Calculated properties

crystal  space group  system  functional  remark  result
Cd₆Se₅Te  P3m1  -  DFT (r2SCAN)  -  computed largest E_g near the Fermi energy 0.497 eV; computed energy of the lowest unoccupied state relative to the highest occupied state 0.497 eV
Ga₄PAs₂Sb(010) slab  Cm  d_slab = 10.3 Å  r2SCAN+D3(BJ)  doubtful: it includes the strain energy of another functional's geometry  surface energy γ 0.77 J m⁻²
TiSn₃O₈  P3m1  -  DFT (r2SCAN)  -  volume per atom 27.5 Å³/atom
antifluorite Mg₂Si(110) slab  -  d_slab = 11.2 Å  HSE06@PBE  -  ionization energy 4.24 eV
Mo2STe3  P-3m1  In substituting for Mo (next to 6 Te), 1 in 12  rev-vdW-DF2  -  cell parameter a 3.454 Å; cell parameter along the c axis 27.57 Å; average of the 6 shortest interatomic distances from the doping site 2.932 Å; per-atom volume change ΔV/V_0 1.801 %
CoNiSi₄  R-3m  -  MACE-MPA-0 (machine-learned potential)  -  ΔH_f -0.44 eV per atom
Al₃GaP₄  P-43m  -  revPBE  -  enthalpy of mixing ΔH_mix from the F-43m end members GaP and AlP 1.509 meV atom⁻¹
PtNiSi2  Pmc21  (010) surface, 17.6 Å film  DFT (PBE)  -  mean distance to the closest neighbouring atom 2.338 Å; film thickness t from the outermost nuclear positions 16.27 Å; minimum distance between any two atoms 2.287 Å